First-principles data

Calculations on the loss of one H atom from adsorbed HCOOH to the Mo(110) surface, leaving COOH* and H*, at a chlorine precoverage of 5.3 atoms per nm² (supercell area of 1.12 nm²) with r2SCAN+rVV10//rev-vdW-DF2 (remark: the same calculation in rev-vdW-DF2 missed its lab check on clean surfaces' barriers; the layer rearranges into a higher form than its reference, and a lower one may exist; the barrier may be too high, as the path starts above the reactants' lowest state) yield a transition-state energy relative to the adsorbed reactant of 0.29 eV.

With r2SCAN ΔSCF on r2SCAN+rVV10 geometries, we obtain for a surface O atom (bonded to Si, and to Hf of the adsorbate; 0.2 Å above the adsorbate-free surface's top heavy atom) beside the adsorbed product of the step O-H* + Hf(MeCp)2Me(OMe) → O-Hf(MeCp)2Me* + MeOH on α-cristobalite SiO₂(101) surface with 4.9 single silanol groups per nm² (0.61 nm⁻² coverage) (remark: its lab check passed, but had no case like this; the product may have lower forms) an O 1s BE (vs. E_vac of the adsorbate-free surface, one-point calibration to experiment) of 536.44 eV, an O 1s CLS relative to the substrate component of -1.53 eV, an initial-state term of ΔEB(O 1s) relative to the substrate line of -0.76 eV and a final-state component of the O 1s CLS (referenced to the substrate line) of -0.77 eV.

With LAK on r2SCAN geometries, we obtain for Si₃Ge (space group P-4m2) with 4.17% of the Si atoms replaced by Bi (1.5×10²¹ cm⁻³) (ordered alloy, periodic array of neutral dopants, site beside 2 Si and 2 Ge, at the undoped r2SCAN lattice, site symmetry mm2, no spin-orbit coupling) (remark: the same calculation in HSE06 missed its lab check; another form is close in energy, and other methods may prefer it) a calculated change in Eg on adding as many electrons to the undoped host in jellium of 0.001 eV.

With r2SCAN-D4//ωB97X-D3(BJ), we obtain for the gas-phase dissociative electron attachment e⁻ + SeH → Se + H⁻ (remark: not checked against measurements) a reaction threshold energy from thermochemistry at 0 K of 2.58 eV.